Simulation summary

crystal	symmetry	functional	remark	result
HfRhSn	P-62m	DFT-r2SCAN	-	cell volume per atom 18.7 Å³/atom
orthorhombic CsPr2Ag3Te5	Cmcm	DFT-HSE06	4f levels left out	calculated E_g^dir 1.73 eV
orthorhombic CuFeTeSe	I212121	DFT-r2SCAN	-	magnetic moment 0.00 Bohr magnetons per atom
trigonal IrTeI	P3m1	rev-vdW-DF2	-	volumetric mass density 9.00 g/cc